antimonselite (Sb2Se3) was studied in r2SCAN+rVV10, where its density equals 5.74 g/cm³, its energy above the lowest-energy combination of other phases equals -51 meV per atom and its cohesive energy of the solid equals 3.03 eV atom⁻¹. As measured, it has a density of 5.8 g/cm³ (orthorhombic) and a cohesive energy of 2.82 eV per atom (heats of formation). Within r2SCAN meta-GGA, the (301) surface of Dy2S3 in Pnma is found to have a surface energy per unit area of 0.79 J m-2.